{"formula": "pair of neutral Si and Ag atoms in vacuum", "case": "sign convention: + for a positive Ag end, state: lowest found", "xc": "scalar-relativistic r²SCAN", "dipole moment with the atoms 0.5 Å apart [D]": 1.04, "dipole moment with the atoms 0.6 Å apart [D]": 2.26, "dipole moment with the atoms 0.7 Å apart [D]": 2.79, "dipole moment with the atoms 0.8 Å apart [D]": 3.07, "dipole moment with the atoms 0.9 Å apart [D]": 0.42, "dipole moment with the atoms 1 Å apart [D]": 0.12}
{"formula": "gaseous Ag(allyl)", "case": "name: (allyl)silver", "xc": "ωB97M-V without VV10//ωB97X-D3(BJ)", "electric dipole moment [D]": 3.15}
{"formula": "pair of neutral Al and Co atoms in vacuum", "case": "sign convention: + for a positive Co end, state: lowest found", "xc": "scalar-relativistic r²SCAN", "dipole moment with the atoms 1 Å apart [D]": 3.45, "dipole moment with the atoms 1.1 Å apart [D]": 2.72, "dipole moment with the atoms 1.2 Å apart [D]": 2.03, "dipole moment with the atoms 1.3 Å apart [D]": 1.44, "dipole moment with the atoms 1.4 Å apart [D]": -0.33, "dipole moment with the atoms 1.5 Å apart [D]": -0.16}
{"formula": "gaseous Ti(NEtMe)2", "case": "name: bis(ethylmethylamido)titanium", "xc": "ωB97M-V without VV10//ωB97X-D3(BJ)", "electric dipole moment [D]": 1.12}
{"formula": "gaseous CH2CHCHCO", "xc": "PBE0-D3(BJ)", "μ [D]": 0.89, "HOMO energy level [eV]": -6.34, "calculated HOMO-LUMO gap (E_LUMO − E_HOMO) [eV]": 5.17, "E_ZPE [kJ mol⁻¹]": 174.8, "standard absolute entropy, 298 K [J/(mol K)]": 301}
{"formula": "gaseous CrO2H2", "xc": "PBE0-D3(BJ)", "molecular dipole moment [D]": 2.05, "HOMO energy level [eV]": -9.90, "calculated frontier orbital energy gap [eV]": 5.54, "vibrational zero-point energy [kJ mol⁻¹]": 55.2, "S⦵(298 K) [J/(mol K)]": 266, "ω of the strongest IR band (harmonic) [1/cm]": 1159}
{"formula": "gaseous CH3CH(CH3)CH3", "xc": "PBE0-D3(BJ)", "μ [D]": 0.14, "HOMO energy level [eV]": -8.97, "calculated HOMO-LUMO gap (E_LUMO − E_HOMO) [eV]": 8.84, "E_ZPE [kJ mol⁻¹]": 345.4, "standard absolute entropy, 298 K [J/(mol K)]": 293}
{"formula": "gaseous SiMe(NH2)3", "xc": "PBE0-D3(BJ)", "molecular dipole moment [D]": 0.75, "HOMO energy level [eV]": -6.76, "calculated frontier orbital energy gap [eV]": 6.43, "vibrational zero-point energy [kJ mol⁻¹]": 305.5, "S⦵(298 K) [J/(mol K)]": 362, "ω of the strongest IR band (harmonic) [1/cm]": 928}
{"formula": "gaseous Ni(SiH3)2(PF3)3", "xc": "ωB97X-D3(BJ)", "electric dipole moment [D]": 0.00}
{"formula": "gaseous Mo(OB(OSiH3)2)(OH)Cl4", "xc": "ωB97X-D3(BJ)", "electric dipole moment [D]": 2.98}
{"formula": "gaseous (CH2SiH2)2", "case": "name: 1,3-disilacyclobutane", "xc": "ωB97M-V without VV10//ωB97X-D3(BJ)", "electric dipole moment [D]": 0.39, "mean electronic polarisability at zero frequency [Å^3]": 11.3}
{"formula": "gaseous Zr(OOH)Cl3", "xc": "ωB97X-D3(BJ)", "electric dipole moment [D]": 2.52}
{"formula": "an isolated pair of neutral Ga and Rh atoms", "case": "lowest electronic state found, positive if the Rh end is positive", "xc": "scalar-relativistic r²SCAN", "dipole moment with the atoms 0.3 Å apart [D]": -1.79, "dipole moment with the atoms 0.35 Å apart [D]": -0.39, "dipole moment with the atoms 0.4 Å apart [D]": 0.03, "dipole moment with the atoms 0.45 Å apart [D]": 1.29, "dipole moment with the atoms 0.5 Å apart [D]": -2.04, "dipole moment with the atoms 0.6 Å apart [D]": -1.11}
{"formula": "pair of neutral H and Cr atoms in vacuum", "case": "sign convention: + for a positive Cr end, state: lowest found", "xc": "scalar-relativistic r²SCAN", "dipole moment with the atoms 1.2 Å apart [D]": 1.79, "dipole moment with the atoms 1.3 Å apart [D]": 1.99}
{"formula": "gaseous GaH2(OtBu)", "xc": "PBE0-D3(BJ)", "molecular dipole moment [D]": 1.12, "HOMO energy level [eV]": -7.75, "calculated frontier orbital energy gap [eV]": 6.57, "vibrational zero-point energy [kJ mol⁻¹]": 365.4, "S⦵(298 K) [J/(mol K)]": 379, "ω of the strongest IR band (harmonic) [1/cm]": 733}
{"formula": "pair of neutral Tc and Os atoms in vacuum", "case": "sign convention: + for a positive Os end, state: lowest found", "xc": "scalar-relativistic r²SCAN", "dipole moment with the atoms 0.8 Å apart [D]": -1.68, "dipole moment with the atoms 0.9 Å apart [D]": -1.90, "dipole moment with the atoms 1 Å apart [D]": -2.00, "dipole moment with the atoms 1.1 Å apart [D]": -1.45, "dipole moment with the atoms 1.2 Å apart [D]": -0.81, "dipole moment with the atoms 1.3 Å apart [D]": -0.64}